DFT results

[HSE06] TaIrCoAl in No. 160: theoretical band gap = 1.13 eV
[LDA] La₂Sc₃P₄As in No. 44, (010)-plane biaxial strain: +1.6%: theoretical band gap = 0.00 eV
[DSH] AgCdIrH₆ in No. 216: theoretical band gap = 4.17 eV
[SG4] SnPb₄SeTe₄ in No. 12: theoretical band gap = 0.23 eV
[r²SCAN+SOC] Zn3CdSb4P4 in P1 (remark: doubtful: the gap is so narrow that the bands may be crossed or inverted): theoretical band gap = 0.09 eV
[HSE06] InMoO4F in C2/m, +3% uniaxial strain along [001]: theoretical band gap = 5.42 eV
[GGA-PBEsol] Sc₃NiCu₂ in No. 65, at a pressure of 6 GPa: theoretical band gap = 0.00 eV
[MN12-SX] LaRuSi in No. 129: theoretical band gap = 0.00 eV
[r²SCAN] MgCd₅Se₄Te₂ in No. 156: theoretical band gap = 0.71 eV
[HSE06] V₂MoO₈ in No. 8 (remark: doubtful: it relaxed to a cell whose proportions differ from the given one's by over 8%): theoretical band gap = 2.51 eV
[HISS] CdInAlSe₃Te in No. 1, +3.6% axial strain in the [100] direction: theoretical band gap = 2.47 eV
[r²SCAN] YNbO4 in P2/c: theoretical band gap = 3.88 eV; vs experiment: YNbO4 (C2/c): band gap 4.1 eV